Relaxed structures from a DFT study of the gas-phase ligand exchange Rh(hfac)(CO)2 + SiH2I2 → RhI(CO)2 + SiH2IOC(CF3)(CHC(CF3)(O)); hfac: hexafluoroacetylacetonate

They can include metastable forms and fragments. Learned potentials proposed many of the starting structures.

A free molecule (5 C, 6 F, 3 H, 1 I, 2 O and 1 Si atoms, singlet), relaxed in ωB97X-D3(BJ):
18
pbc="F F F"
O 0.35 1.882 -0.111
C 0.681 1.088 0.745
C 0.449 -0.355 0.706
H 0.745 -0.965 1.559
C -0.04 -0.964 -0.396
O -0.423 -0.394 -1.527
Si -1.433 0.927 -1.791
H -2.135 1.28 -0.546
H -0.723 1.989 -2.508
I -3.113 0.064 -3.306
C -0.166 -2.489 -0.472
F 0.228 -3.081 0.665
F -1.443 -2.831 -0.701
F 0.582 -2.968 -1.475
C 1.44 1.603 2
F 0.743 1.288 3.108
F 2.644 1.008 2.086
F 1.614 2.919 1.964

The products' complex (7 C, 6 F, 3 H, 2 I, 4 O, 1 Rh and 1 Si atoms, singlet), relaxed in ωB97X-D3(BJ):
24
pbc="F F F"
Rh -3.199 1.475 -0.589
C -3.367 3.31 -0.31
O -3.462 4.431 -0.139
C -5.043 1.251 -0.783
O -6.167 1.111 -0.903
O -0.158 -1.394 0.399
C 0.724 -0.944 1.206
C 1.952 -0.418 0.846
H 2.648 -0.041 1.59
C 2.278 -0.451 -0.515
O 1.517 -0.863 -1.432
C 3.667 0.003 -1.01
F 3.531 1.013 -1.873
F 4.437 0.41 0.008
F 4.282 -1.013 -1.626
C 0.317 -1.088 2.685
F -0.867 -0.517 2.897
F 1.222 -0.521 3.493
F 0.231 -2.39 2.995
I -0.607 1.814 -0.323
Si -0.308 -1.177 -1.367
H -0.474 -0.284 -2.516
H -0.263 -2.593 -1.77
I -2.891 -1.124 -0.964
